DFT results

Within r2SCAN, Ti₂Pd₃Pt₃ (P6₃/mmc) is found to have an interband part of Im ε(ω) at a photon energy of 0.5 eV of 20, an interband part of Im ε(ω) at a photon energy of 0.75 eV of 23, an interband part of Im ε(ω) at a photon energy of 1 eV of 31, an interband part of Im ε(ω) at a photon energy of 1.25 eV of 35, an interband part of Im ε(ω) at a photon energy of 1.5 eV of 35 and an interband part of Im ε(ω) at a photon energy of 2 eV of 43.
Within HSE06, C₈H₁₂Br₄CuN₆ (P2₁/c) is found to have a calculated minimum direct band gap of 2.34 eV.